## clean Co(0001), ordered monolayer of the thiol C11H24S (R-SH → RS* + ½ H2, R = undecyl), molecular coverage 3.81 nm⁻², 1 per periodic cell
r²SCAN+rVV10 on rev-vdW-DF2 geometries results
remark: not checked against measurements; uncertain by about 0.2 μB
m$_{spin}$(coated FM slab) − m$_{spin}$(uncoated FM slab): 0.1 μB per molecule